Calculated properties

Formula	Space group	Case	Theory	Remark	Result
alpha-quartz SiO2	P3221	C on Si's site next to a vacancy of Si	PBE0	the host may rearrange around C_Si–v_Si(-1); C_Si–v_Si can rearrange into a lower defect	binding energy for (C<sub>Si</sub>–V<sub>Si</sub>)<sup>-</sup> formed from C<sub>Si</sub><sup>0</sup> + V<sub>Si</sub><sup>-</sup> (positive if bound) 1.07 eV
ordered Hf<sub>0.5</sub>Zr<sub>0.5</sub>O<sub>2</sub>	No. 7	Ti<sub>Hf</sub>–La<sub>Hf</sub>, alloy in an ordered configuration	HSE06	the host may rearrange around La_Hf–Ti_Hf(+1); the host may rearrange around La_Hf(+1)	binding energy for (La<sub>Hf</sub>–Ti<sub>Hf</sub>)<sup>+</sup> formed from La<sub>Hf</sub><sup>+</sup> + Ti<sub>Hf</sub><sup>0</sup> (positive if bound) 0.34 eV
monoclinic zirconia	No. 14	Ca<sub>Zr</sub>–Ca<sub>Zr</sub>	HSE06	-	binding energy for (Ca<sub>Zr</sub>–Ca<sub>Zr</sub>)<sup>4-</sup> formed from Ca<sub>Zr</sub><sup>2-</sup> + Ca<sub>Zr</sub><sup>2-</sup> (positive if bound) -0.65 eV
m-hafnium oxide	-	F<sub>i</sub>–S<sub>O</sub>	PBE0	S_O–F_i(+6) can rearrange into a lower defect; S_O–F_i(+6) may not be converged; S_O–F_i can rearrange into a lower defect; the host may rearrange around S_O(+6); S_O(+6) may not be converged; the host may rearrange around F_i(0); F_i can rearrange into a lower defect	binding energy for (S<sub>O</sub>–F<sub>i</sub>)<sup>6+</sup> formed from S<sub>O</sub><sup>6+</sup> + F<sub>i</sub><sup>0</sup> (positive if bound) 1.98 eV